Simulation summary

ceria (CeO2) (Fm-3m), Sc on Ce's site, net spin 2 μB at charge +1 and 1 μB at charge 0 by HSE06 + one-dimensional multiphonon theory (remark: the same atoms are lower as another defect; the carrier changes its orbital on the way; from an extrapolated curve; such values missed their lab check badly, and real capture can be far faster) => hole capture cross-section σp at 300 K via direct multiphonon emission, defect charge q = 0 before capture 1.3e-14 cm², hole capture cross-section σp at 150 K via direct multiphonon emission, defect charge q = 0 before capture 2e-14 cm², hole capture cross-section σp at 450 K via direct multiphonon emission, defect charge q = 0 before capture 1e-14 cm², nonradiative hole capture coefficient at 300 K, direct multiphonon emission, for a centre initially in charge state 0 1.4e-07 cm³/s, thermal activation energy of σp near 300 K, hole capture by the defect in charge state 0 -0.02 eV
clean InN(11-20), reaction In(CH3)3(g) → In(CH3)2* + CH3* (dissociative adsorption; In(CH3)2 goes to the N atom and CH3 to the In atom) at two bonded surface atoms (bare In and bare N), 1.40 nm² cell by r2SCAN+rVV10 (remark: this method missed its lab check on barriers; a lower path may exist; no saddle was found) => forward barrier from the beginning of the reaction path 0.00 eV
the reaction CCO* → C2* + O* on Mo(321) precovered with 18.9 O per nm², 1.11 nm² cell by harmonic transition-state theory on r2SCAN+rVV10//rev-vdW-DF2 (remark: the same calculation in rev-vdW-DF2 missed its lab check on clean surfaces' barriers; the surface itself rearranges; the layer rearranges into a lower form than its reference; an adsorbed state may be short-lived; the layer has a lower arrangement that the search missed; the barrier may be too high, as the path starts above the reactants' lowest state; counts from the reactant's rearranged layer; the top may be too high, as its layer is in a higher form than the reactant's; may include a further rebuilding of the surface) => log₁₀ of the forward rate constant kf (s⁻¹) at 200 °C -23.9, log₁₀ of the forward rate constant kf (s⁻¹) at 300 °C -17.7, log₁₀ of the forward rate constant kf (s⁻¹) at 400 °C -13.4
parallel bilayer of GaSe-type AlSe on PtSe2 sliding from AbC AbbA to AbC BccB stacking, sites labeled bottom to top, uppercase for anions and lowercase for cations, strained to the same lattice parameter by optB86b-vdW (remark: not checked against measurements) => in-plane lattice parameter a 3.730 angstrom, change in the electrostatic potential offset (upper vacuum plateau minus lower) -106.6 mV, switchable out-of-plane polarization P_2D (half the absolute change in dipole per area) 0.472 pC/m
adsorbate-free Co(0001), O atom (in C4O4W; bonded to C; one of 3 alike) of the adsorbed product of the step W(CO)5* → W(CO)4* + CO* (earlier: W(CO)6 dissociates at its bond to CO), adsorbed at an areal density of 1.19/nm² by r2SCAN ΔSCF on r2SCAN+rVV10 geometries (remark: its lab check passed, but had no case like this; the product may have lower forms; a charge-transfer final state, so the main line may lie higher) => O 1s binding energy (referenced to the Fermi level, calibrated to one measured line) 531.98 eV
Al(acac) adsorbed on Al/Cu-terminated η2-CuAl(001) (axes b < c < a), acac: acetylacetonate by rev-vdW-DF2 => closest Al(ads)–Cu(surf) contact 2.52 angstrom, shortest bond between an Al atom of the adsorbate and an Al atom of the surface 2.73 angstrom, closest O(ads)–Al(surf) contact 1.86 angstrom, closest C(ads)–Al(surf) contact 2.16 angstrom, d_max(C-C) within the adsorbate 1.52 angstrom, max. Al-O bond length (adsorbate) 1.90 angstrom
zinc-blende gallium antimonide (F-43m, No. 216), Br_Sb defect by HSE06 hybrid DFT => shortest Br–Ga separation, defect charge +2 2.79 angstrom, displacement of Br from the lattice site in charge state +2 0.09 angstrom, shortest Br–Ga separation, defect charge +1 2.74 angstrom, displacement of Br from the lattice site in charge state +1 0.10 angstrom, shortest Br–Ga separation, defect charge 0 2.71 angstrom, displacement of Br from the lattice site in charge state 0 0.03 angstrom
GaN (wurtzite), Ca content 16.7% and Si content 16.7% of cation sites, (0001) epitaxial film, 0% biaxial strain, alloy modeled by one Ga32Ca8Si8N48 SQS by r2SCAN+rVV10 => effective CN of Ga 3.8, mean bond distance of Ga to its bonded neighbours 1.945 angstrom, effective CN of Ca 4.0, mean bond distance of Ca to its bonded neighbours 2.258 angstrom, effective CN of Si 3.8, mean bond distance of Si to its bonded neighbours 1.774 angstrom